Computed values

| crystal | symmetry | system | theory | result |
|---|---|---|---|---|
| sinoite (disilicon dinitride oxide) | - | -2% uniaxial strain parallel to [100] | DFT (PBE) | total energy per atom referenced to zero strain 4.345 meV atom⁻¹; longitudinal stress in uniaxial tension (+) or compression (−) -5.474 GPa |
| MgZnGe2O6 | R3 | -2.4% uniaxial strain parallel to [11-20] | SevenNet-l3i5 (machine-learned potential) | total energy per atom referenced to zero strain 4.477 meV atom⁻¹; longitudinal stress in uniaxial tension (+) or compression (−) -5.778 GPa |
| HfZrSiGeO8 | I-4m2 | -3% uniaxial strain parallel to [110] | PET-OMat-S (machine-learned potential) | total energy per atom referenced to zero strain 4.577 meV atom⁻¹; longitudinal stress in uniaxial tension (+) or compression (−) -4.182 GPa |
| FeCo2Pt | Pmm2 | +2.4% uniaxial strain along [010] | EAM (force field) | total energy per atom referenced to zero strain 5.197 meV atom⁻¹; longitudinal stress in uniaxial tension (+) or compression (−) 5.878 GPa |
| LaYSc2O6 | P-3m1 | (0001)-plane biaxial strain: -1.5%, cell clamped out of plane | DFT (PBE) | total energy per atom referenced to zero strain 7.524 meV atom⁻¹; mean in-plane normal stress in the tension-positive convention -5.508 GPa |
| ordered AlAs0.5P0.5 | P-4m2 | +3% strain along [001], no Poisson relaxation | PET-OMAD-S (machine-learned potential) | total energy per atom referenced to zero strain 6.599 meV atom⁻¹; longitudinal stress in uniaxial tension (+) or compression (−) 3.220 GPa |
| Zr3Sn | Fm-3m | +3% uniaxial strain along [111] | SevenNet-0 (machine-learned potential) | total energy per atom referenced to zero strain 4.025 meV atom⁻¹; longitudinal stress in uniaxial tension (+) or compression (−) 1.695 GPa |
| ordered PtGe0.25Si0.75 | Pm | -2.4% uniaxial strain parallel to [100] | PET-OMat-S (machine-learned potential) | total energy per atom referenced to zero strain 3.023 meV atom⁻¹; longitudinal stress in uniaxial tension (+) or compression (−) -2.567 GPa |